Computed values

r2SCAN meta-GGA predicts that Ni4Cu5 in I4/mmm has a net magnetic moment of 0.00 μB per atom.

r2SCAN+rVV10 gives Sc2VTe4 in Cm a net magnetic moment of 0.00 μB per atom.

r2SCAN+rVV10 predicts that PuCl4 in Cmmm has a net magnetic moment of 0.80 μB per atom.

r2SCAN meta-GGA predicts that Fe2CoNiN in P4/mmm has a net magnetic moment of 1.55 μB per atom.

r2SCAN+U gives K2Co3ScF12 in C2/m a net magnetic moment of 0.00 μB per atom.

r2SCAN+U+rVV10 gives CsKFeCl4 in P2_1 a net magnetic moment of 0.00 μB per atom.

r2SCAN+rVV10 predicts that Cs4EuCl6 in R-3c has a net magnetic moment of 0.64 μB per atom.

r2SCAN+rVV10 predicts that CsAgPuTe3 in Cmcm has a net magnetic moment of 0.00 μB per atom.

r2SCAN meta-GGA gives NaCuMg2F8 in Cmmm a net magnetic moment of 0.00 μB per atom.

r2SCAN+U+rVV10 predicts that Na3Tl3VI8 in R-3m has a net magnetic moment of 0.00 μB per atom.

r2SCAN meta-GGA gives Ta4MnFe3 in P4/mmm a net magnetic moment of 0.36 μB per atom.

r2SCAN meta-GGA gives Fe2NiPt in I-4m2 a net magnetic moment of 1.83 μB per atom.